First-principles data

At the TASK on r2SCAN geometries level, F-43m 3C-SiC with O impurities filling 3.12% of the C sites (N_O = 1.5×10²¹ cm⁻³) (neutral dopant in a 3m configuration, repeated periodically, cell clamped at the dopant-free r2SCAN lattice, SO coupling ignored) (remark: the same calculation in HSE06 missed its lab check; another form is close in energy, and other methods may prefer it) shows a Drude effective mass of the dopant-free host with as many conduction electrons, modelled with rigid bands of 0.385 m₀ and an unscreened plasma energy of the undoped host in the rigid-band approximation at the same electron concentration of 3.29 eV.
At the LAK on r2SCAN geometries level, 3C-SiC (F-43m) with Be on 1.56% of the Si sites (7.6×10²⁰ cm⁻³) (periodic array of neutral dopants, at the undoped r2SCAN lattice, site symmetry 3m, no spin-orbit coupling) (remark: the same calculation in HSE06 missed its lab check; another form is close in energy, and other methods may prefer it) shows an optical mass m_opt of the pristine host in the rigid-band approximation (RBA) at equivalent hole doping of 0.692 m₀ and an unscreened intraband plasma energy ħω_p of the dopant-free host with the Fermi level rigidly shifted to the same hole density of 1.23 eV.
According to r2SCAN on r2SCAN+rVV10 geometries, the 2H polytype of MoSe2 (P63/mmc) with iodine replacing 6.25% of the selenium (2.0×10²¹ dopant atoms per cm³) (layered bulk, neutral dopants in a periodic supercell, undoped r2SCAN+rVV10 lattice parameters, without SOC) (remark: the same calculation in HSE06 missed its lab check; the sampled k-points may miss some valleys) has an electron optical effective mass (undoped host, same electron concentration, jellium background) of 0.773 m₀ and an intraband plasma frequency of the pure host at equal electron doping with a homogeneous neutralizing background of 1.90 eV.
According to HSE06 on r2SCAN geometries, Be-doped Si3Ge (P-4m2, 2.08% of Si sites substituted, 7.5×10²⁰ cm⁻³) (ordered alloy, neutral dopants (periodic supercell), site neighbored by 2 Si and 2 Ge, pristine r2SCAN lattice, site symmetry mm2, spin-orbit coupling excluded) (remark: this method missed its lab check; another form is close in energy, and other methods may prefer it) has an optical mass m_opt of the pristine host in the rigid-band approximation (RBA) at equivalent hole doping of 0.375 m₀ and an unscreened intraband plasma energy ħω_p of the dopant-free host with the Fermi level rigidly shifted to the same hole density of 2.36 eV.
According to r2SCAN on r2SCAN+rVV10 geometries, 2H-MoTe2 (space group P63/mmc) with Sb replacing 2.08% of the Te atoms (5.4×10²⁰ cm⁻³) (layered bulk, neutral dopants in a periodic supercell, undoped r2SCAN+rVV10 lattice parameters, without SOC) (remark: the same calculation in HSE06 missed its lab check) has an optical mass m_opt of the pristine host in the rigid-band approximation (RBA) at equivalent hole doping of 1.25 m₀ and an unscreened intraband plasma energy ħω_p of the dopant-free host with the Fermi level rigidly shifted to the same hole density of 0.774 eV.
At the TASK on r2SCAN geometries level, P-4m2 InAlP2 doped with 1.4×10^21 cm^-3 Si on P sites (6.25% substitution) (chemically ordered alloy, periodic neutral impurities, r2SCAN lattice of the undoped host, spin-orbit coupling neglected) (remark: the same calculation in HSE06 missed its lab check) shows an optical mass m_opt of the pristine host in the rigid-band approximation (RBA) at equivalent hole doping of 0.676 m₀ and an unscreened intraband plasma energy ħω_p of the dopant-free host with the Fermi level rigidly shifted to the same hole density of 1.67 eV.
According to TASK on r2SCAN geometries, anatase TiO2 (I41/amd) with W on 6.25% of the Ti sites (1.8×10²¹ cm⁻³) (periodic array of neutral dopants, at the undoped r2SCAN lattice, no spin-orbit coupling) (remark: the same calculation in HSE06 missed its lab check) has a Drude effective mass of the dopant-free host with as many conduction electrons, modelled with rigid bands of 1.46 m₀ and an unscreened plasma energy of the undoped host in the rigid-band approximation at the same electron concentration of 1.86 eV.